DFT results

## bare Ru(0001) surface, N atom (bonded to 2 C and Si, and to Ru of the surface; one of 3 alike) of intact adsorbed SiH(NMe2)3, coverage 0.99 × 10¹⁴ cm⁻²
RPBE ΔSCF on r²SCAN+rVV10 geometries results
remark: its lab check passed, but had no case like this; at best metastable, as a reacted form is lower
N 1s core-level binding energy (CLBE, Fermi-level reference, aligned to one measured peak): 399.66 eV

## Ir thermal ALD (Ir(MeCp)(CHD)/purge/O₂/purge/CH₃OH/purge) on Ir(111), doses: 10 Pa for 2 s then 100 Pa for 10 s then 100 Pa for 10 s, with 5 s purges, chd: 1,3-cyclohexadiene
a mean-field microkinetic model on optB88-vdW//rev-vdW-DF2 (worse than guessing on published processes) results
remark: this model missed its lab check; the model has no sink for the precursor's carbon, so any that stays limits growth; no growth of Ir; that may be false, as this functional puts deposition too far uphill
net Ir atom uptake per ALD cycle at 300 °C: 0.00 atoms/nm²

## amorphous InGaZnO_x (In/Ga/Zn molar ratio 2/1/1), In atom (neighbours O at 2.06, 2.13, 2.14, 2.19 and 2.24 Å; nearest metal Zn at 2.99 Å; 4.34 Å from the defect) at an O vacancy holding two H (charge +1; as two H on metals; the missing O was bonded to 1 In, 1 Ga and 2 Zn; nearest metals In at 1.8 Å, Zn at 2.2 Å, Zn at 2.2 Å, Ga at 2.3 Å and Zn at 3.5 Å)
HSE06 on r²SCAN geometries results
remark: a learned potential made the glass; the structure isn't a minimum in HSE06; this form is never the stable one in HSE06
s-orbital spin population in the atom's PAW sphere: -0.001 electrons
atomic p spin population (PAW sphere): 0.000 electrons
l = 2 spin population in the atom's PAW augmentation sphere: 0.001 electrons

## bare NiAl(110), surface Ni atom (bonded to 6 Al and 4 Ni, and to S of the adsorbate; 0.1 Å above the adsorbate-free surface's top heavy atom) beside intact adsorbed H2S, coverage 1.08 per nm²
PBEsol ΔSCF on r²SCAN+rVV10 geometries results
remark: its lab check passed, but had no case like this
Ni 2p3/2 core-level binding energy (CLBE, Fermi-level reference, aligned to one measured peak): 852.76 eV
binding energy offset of the nickel 2p3/2 photoemission peak from the substrate's own peak: -0.11 eV

## nickel monosilicide (NiSi) in Pnma, No. 62, B trapped at a vacancy of Si, B adjacent to 6 Ni and 2 Si, including the cost of creating the vacancy, alpha-rhombohedral boron as B source, elemental reservoir for the removed Si
r²SCAN results
remark: not checked against measurements
energy of solution ΔE_sol (ZPE not included): 1.38 eV

## F adsorbed on Ge(110):H, one H per top Ge atom, coverage of 0.74 × 10¹⁴ cm⁻²
r²SCAN+rVV10 results
remark: not checked against measurements; at best metastable, as a reacted form is lower in r2SCAN+rVV10; a bond of the surface opens
ΔE_ads (negative means binding): -2.83 eV
adsorption energy per half F₂ molecule consumed, free F₂ as reference: -1.97 eV

## Ru₂Si in Pnma, No. 62, antisite Si on the Ru sublattice (Si(Ru)), Wyckoff multiplicity 4, site symmetry .m., lowest-energy configuration found
RPBE + dilute-defect thermodynamics with r²SCAN vibrations results
remark: not checked against measurements
base-10 logarithm of the equilibrium number of defects per lattice site at 400 °C in the stoichiometric compound: -7.1
log₁₀ of the thermal-equilibrium defect concentration per lattice site at 400 °C for an 0.2 at.% Ru excess: -11.5
log₁₀ of the thermal-equilibrium defect concentration per lattice site at 400 °C for an 0.2 at.% Si excess: -2.7

## reaction ZrCl4* → ZrCl3* + Cl* on Si-terminated ZrSi2(021) (axes c < a < b)
optB88-vdW//rev-vdW-DF2 results
remark: the same calculation in rev-vdW-DF2 missed its lab check; the barrier may be too low, as DFT didn't follow the whole path
transition-state energy relative to the adsorbed reactant: 0.15 eV
apparent activation energy relative to the gas-phase reactant: -1.47 eV